Simulation summary

With r2SCAN, we obtain for AlMo4Sn [I422, #97] a V/N of 17 Å3/atom.